Simulation summary

CCHCCO* → CCHC* + CO* on Ru(10-11) | RPBE//rev-vdW-DF2 | activation barrier relative to the adsorbed reactant: 0.32 eV
dissociation of adsorbed SiF2I into adsorbed SiFI and an adsorbed F atom on Si-terminated MnP-type RhSi(011) (axes b < a < c) | RPBE//rev-vdW-DF2 | activation barrier relative to the adsorbed reactant: 0.39 eV
Ir(CH2CHCH2)2* → Ir(CH2CHCH2)(CH2CHCH)* + H* step on the Si-terminated IrSi(011) slab (axes b < a < c) | rev-vdW-DF2 (remark: this method missed its lab check) | activation barrier relative to the adsorbed reactant: 0.95 eV
reaction SiBr3I* → SiBr2I* + Br* on Si-terminated ZrSi2(021) (axes c < a < b) | RPBE//rev-vdW-DF2 (remark: the path may rise further; only an estimate, as no saddle converged; the reactant is unbound in this method, so this means little) | activation barrier relative to the adsorbed reactant: 0.11 eV
reaction TaCp(CO)4* → Ta(cyclo[CCHCHCHCH])(CO)4* + H* on Al-terminated Al3Ta(110) | r2SCAN+rVV10//rev-vdW-DF2 (remark: the same calculation in rev-vdW-DF2 missed its lab check) | activation barrier relative to the adsorbed reactant: 1.62 eV | ETS − E(gas-phase reactant): 0.69 eV
the reaction SiHCl* → SiCl* + H* on Si-terminated CoSi2(111) | r2SCAN+rVV10//rev-vdW-DF2 (remark: the same calculation in rev-vdW-DF2 missed its lab check) | activation barrier relative to the adsorbed reactant: 0.92 eV
elementary step CCN* → CN* + C* on NiAl(110) with mixed Al/Ni termination | rev-vdW-DF2 (remark: this method missed its lab check) | activation barrier relative to the adsorbed reactant: 1.34 eV
the reaction CH3N(CH2)CH2* → CH3N(CH)CH2* + H* on Mo(110) | r2SCAN+rVV10//rev-vdW-DF2 (remark: the same calculation in rev-vdW-DF2 missed its lab check) | activation barrier relative to the adsorbed reactant: 0.66 eV
SiH2I(ads) → SiHI(ads) + H(ads) on C54-TiSi2(131) (Si/Ti termination, a < b < c) | optB88-vdW//rev-vdW-DF2 (remark: the same calculation in rev-vdW-DF2 missed its lab check; the barrier may be too low, as DFT didn't follow the whole path) | activation barrier relative to the adsorbed reactant: 0.60 eV
CH3CH2CH2CH2_ads → CH3CH2CH2CH_ads + H_ads on aluminum-terminated RuAl(100) | rev-vdW-DF2 (remark: this method missed its lab check) | activation barrier relative to the adsorbed reactant: 1.85 eV
reaction Pt(CH3)2(CO)2* → Pt(CH3)(CO)2* + CH3* on Si-terminated PtSi(011) (axes b < a < c) | rev-vdW-DF2 (remark: this method missed its lab check; it probably has a faster way to split) | activation barrier relative to the adsorbed reactant: 0.29 eV | ETS − E(gas-phase reactant): -1.05 eV
reaction Sc(CH3C(O)CHC(CH2)O)(acac)2* → Sc(acac)2* + CH3C(O)CHC(CH2)O* on Al/Sc-terminated Al3Sc(111), acac: acetylacetonate | rev-vdW-DF2 (remark: this method missed its lab check) | activation barrier relative to the adsorbed reactant: 0.75 eV
decomposition of surface-bound CF2O to surface-bound CF2 and oxygen adatom on Co(0001) | RPBE//rev-vdW-DF2 (remark: the reactant is unbound in this method, so this means little) | activation barrier relative to the adsorbed reactant: 0.66 eV
the reaction H2* → 2 H* on Rh(111) precovered with 4.0 Cl per nm², 1.01 nm² cell | RPBE//rev-vdW-DF2 | activation barrier relative to the adsorbed reactant: 0.06 eV | reverse activation barrier from the separately adsorbed products: 0.37 eV | ETS − E(gas-phase reactant): 0.04 eV | transition-state destabilization relative to the clean surface, both energies referenced to the gas (positive = less stable): 0.24 eV
the reaction CHNH2* → CHNH* + H* on Ni-terminated δ-Ni2Si(100) (axes b < a < c) | RPBE//rev-vdW-DF2 | activation barrier relative to the adsorbed reactant: 0.84 eV
CCHCHCC(C)O* dissociation into CHCHCC(C)O* and C* on Ir(211) | r2SCAN+rVV10//rev-vdW-DF2 (remark: the same calculation in rev-vdW-DF2 missed its lab check) | activation barrier relative to the adsorbed reactant: 1.20 eV
dissociation of cyclo[CH(SiCl)CHCHCHCH]* into cyclo[CH(Si)CHCHCHCH]* and Cl* on the Si-terminated (112) surface of tetragonal MoSi2 | r2SCAN+rVV10//rev-vdW-DF2 (remark: the same calculation in rev-vdW-DF2 missed its lab check; the surface itself rearranges) | activation barrier relative to the adsorbed reactant: 0.48 eV
decomposition of surface-bound N(CH3)3 to surface-bound CH3N(CH2)CH3 and hydrogen adatom on Ni(111) | r2SCAN+rVV10//rev-vdW-DF2 (remark: the same calculation in rev-vdW-DF2 missed its lab check) | activation barrier relative to the adsorbed reactant: 0.85 eV | ETS − E(gas-phase reactant): -0.44 eV
decomposition of surface-bound (CH3)3CNH2 to surface-bound (CH3)3CNH and hydrogen adatom on W(110) | rev-vdW-DF2 (remark: this method missed its lab check) | activation barrier relative to the adsorbed reactant: 0.78 eV | ETS − E(gas-phase reactant): -0.63 eV
the reaction AlH(N(CH3)3)* → Al(N(CH3)3)* + H* on Al/Ir-terminated IrAl(110) | r2SCAN+rVV10//rev-vdW-DF2 (remark: the same calculation in rev-vdW-DF2 missed its lab check; a bond is so stretched that an adsorbate may be little more than its pieces) | activation barrier relative to the adsorbed reactant: 0.09 eV
the reaction CCCCC* → CCC* + C2* on Al-terminated θ-CuAl2(001) | rev-vdW-DF2 (remark: this method missed its lab check; the surface itself rearranges) | activation barrier relative to the adsorbed reactant: 1.49 eV
loss of SiH2 from adsorbed cyclo[C(CH2CH3)(SiH2)CHCHCHCH] to give EtCp(ads) and SiH2(ads) on CsCl-type RuSi(110) with a terminating layer of Ru and Si | r2SCAN+rVV10//rev-vdW-DF2 (remark: the same calculation in rev-vdW-DF2 missed its lab check) | activation barrier relative to the adsorbed reactant: 1.05 eV
*SiH2N(CH3)2 → *N(CH3)2 + *SiH2 on the Si-terminated (112) facet of tetragonal-phase WSi2 | optB88-vdW//rev-vdW-DF2 (remark: the same calculation in rev-vdW-DF2 missed its lab check) | activation barrier relative to the adsorbed reactant: 0.40 eV
the reaction TiCpNCl2* → TiCpNCl* + Cl* on N/Ti-terminated TiN(100) | RPBE//rev-vdW-DF2 | activation barrier relative to the adsorbed reactant: 0.82 eV
reaction Mo((CH3)3CNH)((CH3)3CN)(NH3)* → Mo((CH3)3CN)(NH3)* + (CH3)3CNH* on Mo/N-terminated β-Mo2N(001) | rev-vdW-DF2 (remark: this method missed its lab check; the program warned about an electronic state) | activation barrier relative to the adsorbed reactant: 1.14 eV
reaction Al(acac)(CH3)* → Al(acac)* + CH3* on Cu(111), acac: acetylacetonate | optB88-vdW//rev-vdW-DF2 (remark: the same calculation in rev-vdW-DF2 missed its lab check) | activation barrier relative to the adsorbed reactant: 1.22 eV
cyclo[CH2CH2CH2CH2CHCH]* -> cyclo[CH2CH2CH2CHCHCH]* + H* on Si-terminated Mo5Si3(110) | RPBE//rev-vdW-DF2 | activation barrier relative to the adsorbed reactant: 0.97 eV | ETS − E(gas-phase reactant): 0.64 eV
reaction Al(CH3)F2* → AlF2* + CH3* on Al-terminated γ-TiAl(110) | RPBE//rev-vdW-DF2 (remark: only an estimate, as no saddle converged) | activation barrier relative to the adsorbed reactant: 0.85 eV | ETS − E(gas-phase reactant): -0.44 eV
decomposition of surface-bound Pt(CH2CHCH2) to surface-bound Pt(CH2CHCH) and hydrogen adatom on Pt(111) | RPBE//rev-vdW-DF2 (remark: the barrier may be too low, as DFT didn't follow the whole path) | activation barrier relative to the adsorbed reactant: 0.97 eV
CH2NH2* dissociation into CH2* and NH2* on the Co/Si-terminated CoSi(100) surface | r2SCAN+rVV10//rev-vdW-DF2 (remark: the same calculation in rev-vdW-DF2 missed its lab check; the slab's lower magnetic state isn't used) | activation barrier relative to the adsorbed reactant: 1.06 eV
CH2N* → HCN* + H* on the N-terminated ε-TaN(10-11) surface | r2SCAN+rVV10//rev-vdW-DF2 (remark: the same calculation in rev-vdW-DF2 missed its lab check) | activation barrier relative to the adsorbed reactant: 0.68 eV
HCN_ads → CH_ads + N_ads on silicon-terminated TaSi2(10-12) | RPBE//rev-vdW-DF2 | activation barrier relative to the adsorbed reactant: 0.86 eV | ETS − E(gas-phase reactant): -0.39 eV